Calculations on As3Yb4 (I-43d) with DFT (r2SCAN) yield a saturation magnetization of 0.068 T and an electron spin polarisation at εF of -98 %.

Calculations on BaCaGa2Mg2 (P-3m1) with DFT (r2SCAN) yield a calculated bandgap of 0.00 eV.

Calculations on Cs2F6O2 (P1) with DFT (r2SCAN) yield a r²SCAN bandgap excluding SOC of 1.84 eV.

Calculations on Co2O12Y5 (P1) with r2SCAN+U yield a bulk elastic modulus of 167 GPa.

Calculations on CdNp2Rb2Se6 (C2/m) with r2SCAN+rVV10 yield a me*[100] of 17 m_e and an electron effective mass along [010] of 46 m_e.

With DFT (r2SCAN), we obtain for F6GeK2Zn (R-3) an electron effective mass for density of states calculations of 0.85 m_e, an electron effective density of states (Nc) at 300 K of 2e+19 per cm³, a CB1–CB2 separation of 1.59 eV, a hole mass of 1.1 m_e, a m*_DOS,h of 3.4 m_e and an effective density of states for holes at T = 300 K of 1.6e+20 per cm³.

Calculations on K3O6RuSr2 (C2/m) with DFT (r2SCAN) yield a me*[100] of 3.4 m_e.

With DFT (r2SCAN), we obtain for Cu2DyIn (Fm-3m) a CIE 1976 lightness of 76, an a* value of -7, a b* of 7 and a CIELAB chroma C* of 9.